Simulation summary

We ran r2SCAN on MoFeIrPb in R3m (constrained to the MoFeIrGe lattice) and found that its magnetic moment is 0.0 Bohr magnetons per atom.